At the hybrid DFT (HSE06) level, a Re substitutional on Sr (ReSr) in infinite-layer SrCuO2 (space group P4/mmm) (1 out of 8) (remark: doubtful) shows a net spin moment of the cell of 3.762 μB.
At the N12 level, a Sb substitutional on S (SbS) (next to 1 Hg and 3 Zn) in cadmium mercury zinc sulfide Cd2HgZn3S6 (space group P3m1) (1 out of 18) (remark: doubtful: the moment doesn't fit the electron count, so bands are partly filled on this k-mesh) shows a net spin moment of the cell of 0.556 μB and a largest spin moment on one atom of 0.108 μB.
According to DFT (r2SCAN), Sc substituting for Mg in MgPt3O6 (space group Cmmm) (1 in 4) has a net spin moment of the cell of 1 μB and a largest spin moment on one atom of 0.075 μB.
According to DFT (r2SCAN), neutral antisite Gd on the Sr sublattice (GdSr) in strontium gadolinium aluminum oxide SrGd2Al2O7 (space group I4/mmm) (48-atom supercell) (remark: doubtful) has a net spin moment of the cell of 62.11 μB and a largest spin moment on one atom of 6.864 μB.
At the r2SCAN+rVV10 level, a neutral Al vacancy defect (VAl) (site 1 of 2) in ZnAl4GeN6 (space group Cm) (36-atom supercell) shows a net spin moment of the cell of 3 μB and a largest spin moment on one atom of 0.616 μB.
At the TPSS level, neutral antisite Al on the Sb sublattice (AlSb) (site 2 of 2) in ordered AlP0.25As0.25Sb0.5 (space group R3m) (32-atom supercell) (remark: doubtful) shows a net spin moment of the cell of 0.222 μB and a largest spin moment on one atom of 0.023 μB.
According to DFT-PBEsol, a Co substitutional on Zn (CoZn) in wurtzite ZnO (space group P63mc) (1 out of 24) has a net spin moment of the cell of 3.074 μB and a largest spin moment on one atom of 2.413 μB.
At the HSE03 level, a P substitutional on S (PS) (site 1 of 2) in Cd7S4Se3 (space group R3) (1 out of 8) (remark: doubtful) shows a net spin moment of the cell of 0.994 μB and a largest spin moment on one atom of 0.160 μB.
At the SOGGA level, a W substitutional on Ta (WTa) in sodium lithium tantalum sulfide Na2LiTaS4 (space group P-42m) (1 out of 4) shows a net spin moment of the cell of 1.001 μB and a largest spin moment on one atom of 0.589 μB.
According to DFT-PBEsol, a Cl substitutional on O (Cl_O) (2-fold site) in strontium vanadium oxide SrV3O7 (space group Pmmn) (dopant: Cl, 3.57%) has a net spin moment of the cell of 13 μB and a largest spin moment on one atom of 1.593 μB.
At the BLYP level, a neutral Mg vacancy defect (Va_Mg) (site 3 of 3) in calcium magnesium vanadium oxide CaMg6VO8 (space group P4/mmm) (32-atom supercell) shows a net spin moment of the cell of 4 μB and a largest spin moment on one atom of 1.840 μB.
According to BLYP, an Al substitutional on Ni (AlNi) in barium nickel oxide Ba3NiO4 (space group R-3c) (1 out of 4) has a net spin moment of the cell of 5 μB and a largest spin moment on one atom of 1.171 μB.